- clean (10-10) face of AlN, reaction C3H8(g) → CH(CH3)2* + H* (dissociative adsorption; CH(CH3)2 goes to the Al atom and H to the N atom) at two bonded surface atoms (bare Al and bare N), 1.23 nm² cell: r2SCAN+rVV10 TS distance between the C and Al atoms that become bonded 2.15 angstrom, TS distance between the H and N atoms that become bonded 1.42 angstrom, TS bond length of the C–H bond that is cleaved 1.41 angstrom, lower limit of the transition-state imaginary frequency 1426 cm-1